We ran HISS on tetragonal Co2LuGe2 [I4/mmm, #139] and found that its theoretical band gap is 0.00 eV.
When tetragonal ZnCo2Ge [P4/mmm, #123] is calculated with DFT-r2SCAN, the density of states within about 0.2 eV of the Fermi level is 0.569 states/eV per atom and the mean Fermi velocity is 2.530 10⁵ m/s.